Po3SeS5 [P1] / HSE06+D3(BJ) / volume per atom: 25 Å^3/atom
Au2Ti [I4/mmm], under biaxial strain of +2.4% in the (100) plane, other dimensions fixed / DFT-PBEsol (remark: without LO-TO splitting) / top zone-centre optical mode: 198 cm^-1
Sn2NiCo2 [R3m] / DFT-PBEsol / DOS within ~0.2 eV of EF: 0.723 states/eV per atom / elastic modulus C11: 269.7 GPa / elastic modulus C12: 130.5 GPa / elastic modulus C13: 108.6 GPa / elastic modulus C33: 183.1 GPa / elastic modulus C44: 31.52 GPa
GaAl2B2Sb5 [R3m], -0.5% uniaxial strain along [0001] / DFT-PBEsol / wavenumber of the lowest-lying optical phonon at the Brillouin zone centre (negative if imaginary): 35.47 cm^-1